DFT results

Formula; Case; Method; Remark; Result
amorphous 5:1:6 indium-gallium-zinc oxide; "O atom (bonded to 1 In and 3 Zn; 2.97 Å from the defect) at an O vacancy holding one H (charge +1; as H on metal; the missing O was bonded to 2 In and 2 Zn; nearest metals In at 1.8 Å, In at 2.1 Å, Zn at 2.4 Å, Zn at 2.7 Å and Zn at 2.9 Å)"; DFT (r2SCAN); "such values missed their lab check; a learned potential made the glass; includes a lasting rearrangement of the glass; the sign means little, as η is near 1"; "¹⁷O quadrupole coupling C_Q (eQV_zz/h) -1.82 MHz; electric field gradient asymmetry parameter 0.96"
amorphous In-Ga-Zn oxide (In:Ga:Zn = 1:2:1); "O atom (bonded to 1 In, 2 Ga and 1 Zn; 3.41 Å from the defect) at an O vacancy (charge 0; the missing O was bonded to 1 In and 2 Ga; nearest metals Ga at 1.6 Å, In at 1.9 Å, Ga at 2.4 Å, Zn at 2.8 Å and In at 3.6 Å)"; HSE06 on r2SCAN geometries; "such values missed their lab check; a learned potential made the glass"; ¹⁷O quadrupole coupling C_Q (eQV_zz/h) -2.85 MHz
amorphous indium-gallium oxide (1:5 In:Ga); O atom (bonded to 1 In and 2 Ga at 1.84 to 2.19 Å), defect-free, melt-quenched sample 4; HSE06 on r2SCAN geometries; "such values missed their lab check; a learned potential made the glass"; ¹⁷O quadrupole coupling C_Q (eQV_zz/h) 6.58 MHz
amorphous In-Ga-Zn oxide (In:Ga:Zn = 2:1:1); "O atom (bonded to 2 In and 1 Ga; 3.70 Å from the defect) at interstitial H (charge -1; as H on metal; nearest metals In at 1.8 Å, In at 1.9 Å, Zn at 2.7 Å, Zn at 3.0 Å and In at 3.2 Å)"; HSE06 on r2SCAN geometries; "such values missed their lab check; a learned potential made the glass; usually not the lowest form at this charge"; ¹⁷O quadrupole coupling C_Q (eQV_zz/h) 3.86 MHz